compound	space group	method	remark	result	experiment
TiV6Mo5	Cmmm, orthorhombic	r²SCAN	-	Ti 3d orbital occupancy per atom 2.9; normalized first moment of the occupied Ti 3d projected density of states about E_F -1.45 eV; V 3d orbital occupancy per atom 3.9; normalized first moment of the occupied V 3d projected density of states about E_F -1.54 eV; Mo 4d orbital occupancy per atom 5.4; normalized first moment of the occupied Mo 4d projected density of states about E_F -2.11 eV	-
BiGaTe	Pm	r²SCAN shifted to the HSE06 gap + spin-orbit coupling	-	refractive index at 589 nm for light polarized along b 3.79; refractive index at 589 nm at 32° to the c axis 3.78; principal refractive index at 589 nm (49° from a) 4.00	-
LaAgAu	Pmma, orthorhombic	r²SCAN	metallic, and in good metals electrons carry most of the heat	bulk/shear modulus ratio 4.15; longitudinal elastic wave velocity (v_l) 3.02 km/s; transverse elastic wave velocity v_t 1.29 km/s; average sound velocity 1.46 km/s; Debye temperature T_D 149 K; κ_L,min 0.37 W/(m K)	-
TlAg6F12	R-3, rhombohedral	r²SCAN	-	E_hull 18 meV/atom; atomization energy per atom 2.99 eV per atom; ρ 6.24 g/cm³; formation enthalpy with spin-orbit coupling -1.410 eV per atom	-
Mg3Pd3AgZn2	P-62m, hexagonal	r²SCAN	-	450 nm reflectance 58 %; 550 nm reflectance 67 %; 633 nm reflectance 70 %; 650 nm reflectance 70 %	-
HgCrIO6	P312, trigonal	r²SCAN	-	effective mass of electrons 0.43 m_e	-
Rh2MoGa	P4/mmm, tetragonal	r²SCAN	-	formation energy per atom -0.46 eV per atom	-
La3AsS6	Cmc21, orthorhombic	r²SCAN+rVV10	-	m_h* (∥ c) 0.72 m_e; a-axis hole mass m_h,a 2.5 m_e; b-axis hole effective mass 3.2 m_e	-
Sr2RuO4	I41/acd, tetragonal	r²SCAN	-	bulk/shear modulus ratio 2.24; longitudinal elastic wave velocity (v_l) 6.27 km/s; transverse elastic wave velocity v_t 3.32 km/s; average sound velocity 3.71 km/s; Debye temperature T_D 462 K; κ_L,min 1.3 W/(m K)	Sr2RuO4 (I4/mmm): Debye temperature = 417 K (polycrystal, calorimetric, low-temperature limit, fit 4-12 K, relaxation calorimetry)
Mg5MnAu6	Immm, orthorhombic	r²SCAN	-	magnitude of the Mn spin magnetic moment with spin-orbit coupling 4.24 μB	-
C7H16N2O4S	P-1, triclinic	r²SCAN+rVV10 shifted to the HSE06 gap	-	principal refractive index at 589 nm (50° from a) 1.61; principal refractive index at 589 nm (38° from b) 1.62; refractive index at 589 nm at 33° to the c axis 1.64	-
V3Rh6Ga	P21/m	r²SCAN	-	orbital-resolved DOS at E_F for V 3d (eV⁻¹ per V atom) 0.63; orbital-resolved DOS at E_F for Rh 4d (eV⁻¹ per Rh atom) 0.49; orbital-resolved DOS at E_F for Ga 4s (eV⁻¹ per Ga atom) 0.015; orbital-resolved DOS at E_F for Ga 4p (eV⁻¹ per Ga atom) 0.14	-